Calculations on CH3N(C)CH2 adsorbed on Ni(111) with rev-vdW-DF2 yield a shortest bond from adsorbate C to surface Ni of 1.82 Å, a shortest bond from adsorbate N to surface Ni of 2.17 Å, a longest C-N bond length within the adsorbate of 1.47 Å and a C-H bond length within the adsorbate of 1.10 Å.
With rev-vdW-DF2, we obtain for CH3N(C)CH2CH2N(CH2)CH3 on Al/Ni-terminated NiAl(110) a shortest bond from adsorbate C to surface Ni of 1.92 Å, a shortest bond from adsorbate C to surface Al of 2.24 Å, a shortest bond from adsorbate N to surface Al of 2.14 Å, a longest C-N bond length within the adsorbate of 1.51 Å and a C-C bond length within the adsorbate of 1.53 Å.
With rev-vdW-DF2, we obtain for CH2CHCHNC adsorbed on Ni-terminated δ-Ni2Si(100) (axes b < a < c) a shortest bond from adsorbate C to surface Ni of 1.79 Å, a longest C-N bond length within the adsorbate of 1.40 Å, a longest C-H bond length within the adsorbate of 1.10 Å and a longest C-C bond length within the adsorbate of 1.45 Å.
With r²SCAN+rVV10, we obtain for W(CO)6 on clean NiSi(010) (Pnma setting, b the shortest axis) (coverage 0.89 per nm², intact) (remark: the thin slab distorts; the surface is metastable, as it has a lower form; a bond of the surface opens) a shortest bond from adsorbate C to surface Ni of 1.88 Å, a shortest bond from adsorbate C to surface Si of 1.85 Å, a shortest bond from adsorbate O to surface Si of 1.78 Å, a largest change in W-C bond length on adsorption of 0.311 Å and a largest change in C-O bond length on adsorption of 0.159 Å.